First-principles data

Compound  System  Method  Remark  Gallium-71 quadrupolar coupling C_Q [MHz]  ηQ
reduced-density amorphous InGaZnO₄ (ρ = 5.24 g cm⁻³)  Ga atom (bonded to 4 O; 3.27 Å from the defect) at interstitial H (charge +1; as a hydroxyl; nearest metals Ga at 2.4 Å, Zn at 2.4 Å, In at 3.1 Å, Ga at 3.3 Å and Ga at 3.3 Å)  r2SCAN  such values missed their lab check; a learned potential made the glass  -18.3  0.70